DFT results

1. CaSm2FeS5 in I4/mcm: r²SCAN (remark: 4f moments left out; the magnetic order is undecided) net magnetization 0.44 Bohr magnetons per atom
2. Ca2Pd3(001) in Immm, no. 71: r²SCAN work function 2.13 eV
3. Zr2Se(100) in Pnnm, no. 58: r²SCAN surface energy γ 1.17 J/m^2
4. Pd2Zn5 in C2/c: r²SCAN atomic volume 14.0 Å3/atom